Calculated properties

Crystal; Space group; Case; Theory; Remark; Result
Cd3STe2(100) surface; I-4m2, no. 119; 4.5 Å film; GGA-PBEsol; -; ionization potential 5.40 eV
NaBiF6; Fm-3m, no. 225; neutral bismuth vacancy defect, 32-atom cell; r²SCAN; -; "average outward breathing displacement of the defect's nearest neighbours -0.392 angstrom; largest atomic shift in the host crystal 0.392 angstrom"
Al4TeSe2S; P3m1, no. 156; iodine dopant on a selenium site (site 1 of 2), 1 in 8; PBE+D3(BJ); doubtful: the moment doesn't fit the electron count, so bands are partly filled on this k-mesh; "M_tot per cell 0.780 μB; largest single-site spin moment (m_max) 0.043 μB"
In2GaAl3As6; C2/m, no. 12; neutral indium vacancy defect, 36-atom cell, from the pure elements; LDA; -; formation energy E_f 1.11 eV